{"compound": "ZrRuSi2", "space_group": "Pmc21", "method": "DFT-PBEsol", "unit cell dimension a [angstrom]": 3.031, "cell parameter along the b axis [angstrom]": 7.058, "lattice parameter c [angstrom]": 5.816, "ρ [g cm⁻³]": 6.631, "nearest-neighbor distance averaged over all atoms [angstrom]": 2.489, "shortest nearest-neighbor distance [angstrom]": 2.390}
{"compound": "wurtzite AlN", "space_group": "P63mc", "method": "DFT-PBEsol", "unit cell dimension a [angstrom]": 3.114, "lattice parameter c [angstrom]": 4.984, "ρ [g cm⁻³]": 3.253, "nearest-neighbor distance averaged over all atoms [angstrom]": 1.892, "mean nearest-neighbour (NN) distance of aluminum for a coordination number of 4 [angstrom]": 1.895, "experimental value": "a = 3.111, c = 4.978 Å (wurtzite, bulk macrocrystals), density 3.24 g/cm³"}